Calculated properties

Compound	System	Method	Remark	Binding energy (positive if bound) relative to 2 separate atoms of interstitial F 1.8 Å into the amorphous HfO2 (Fermi level at the VBM of monolayer WSe2) [eV]	Binding energy (positive if bound) relative to 2 separate atoms of interstitial F 1.8 Å into the amorphous HfO2 (Fermi level at mid-gap of monolayer WSe2) [eV]	Binding energy (positive if bound) relative to 2 separate atoms of interstitial F 1.8 Å into the amorphous HfO2 (Fermi level at the CBM of monolayer WSe2) [eV]
Se vacancy with added 2 F near the interface of amorphous HfO2 on monolayer WSe2	d = 1.6 Å from interface 1 into ML WSe2	HSE06+D3(BJ)	one site in one model; not checked against measurements	2.22	0.48	-1.06